formula; space group; case; method; remark; result
Cu2Al2STe3; C2; Cl substituting for S, 1 in 4; MACE-MPA-0 (machine-learned potential); -; energy of substitution 0.48 eV
Zr2TiAl; Fm-3m; (110) surface, 9.5 Å film; HSE06 hybrid DFT; doubtful: it includes the strain energy of another functional's geometry; E_surf 1.83 J/m²
IrPt2Ru3Sn3Ti3; Imm2, #44; -; r2SCAN meta-GGA; -; volume per atom 15.8 A^3/atom
Ga2Mg2Pt3; R-3m, #166; neutral carbon interstitial (C_i), supercell size: 28 atoms, reference: pure elements; PET-OMat-S (machine-learned potential); -; formation energy E_f 3.27 eV
AsBaHMg; P3m1, #156; -; r2SCAN+D3(BJ); -; computed Eg 2.20 eV
S5SeTi2; Pm, #6; -; HSE06+D3; -; computed Eg 1.09 eV
S4SnTe; P2/m, #10; two-dimensional crystal, 1 monolayer; HSE06+D3; -; "average nearest-neighbor distance 2.580 angstrom; geometric thickness (center to center of the outermost atoms) 3.007 angstrom; length of lattice vector a 3.705 angstrom; b lattice parameter 6.446 angstrom"
Cd2HgMg3S6; Cm, #8; gold-for-cadmium substitution (AuCd) (site 2 of 2), 1 of 6 replaced; GGA-PBEsol; -; "computed maximum gap around the Fermi energy 1.148 eV; computed energy gap between occupied and unoccupied states 0.000 eV"
PPt3Sr; C2/m, #12; palladium-for-platinum substitution (PdPt) (12-fold site), 1 of 18 replaced; SevenNet-0 (machine-learned potential); -; energy of substitution -0.09 eV
Al4As2GaSb3; Cm, #8; -; M05-2X; -; "E_onset (α = 10 μm⁻¹) 4.342 eV; reflectivity R(λ = 589 nm) 22.25 %; index of refraction at 589 nm 2.786; optical extinction coefficient at a wavelength of 589 nm 0.000; index of refraction at 193 nm 3.902; optical extinction coefficient at a wavelength of 193 nm 3.160"
BiHf6Pt; Pm-3, #200; neutral bismuth monovacancy (VBi), periodic cell with 32 atoms; N12-SX; -; electronic DOS in a window of about ±0.4 eV centered on the Fermi energy 0.640 states/eV per atom
W4MoSi10; Immm; neutral Si vacancy (next to 1 Mo, 5 Si and 4 W), 30-atom cell; r2SCAN meta-GGA; -; electronic DOS in a window of about ±0.4 eV centered on the Fermi energy 0.313 states/eV per atom
Sc2NiZn3; R-3m; neutral Sc-on-Ni antisite, 24-atom cell; TM; -; electronic DOS in a window of about ±0.4 eV centered on the Fermi energy 0.791 states/eV per atom
Fe5Si3; P63/mcm, #193; antimony-for-iron substitution (SbFe) (15-fold site), 1 of 20 replaced; SCAN+rVV10; doubtful; total spin moment ms of the cell 33 Bohr magnetons
Hf4GaN2; P21/m; neutral N-on-Ga antisite, 28-atom cell; r2SCAN meta-GGA; -; electronic DOS in a window of about ±0.4 eV centered on the Fermi energy 0.290 states/eV per atom
CoCu3Ni; R3m, #160; (11-20)-oriented surface, 3.7 Å slab; SOGGA; doubtful: it includes the strain energy of another functional's geometry; E_surf 2.40 J/m²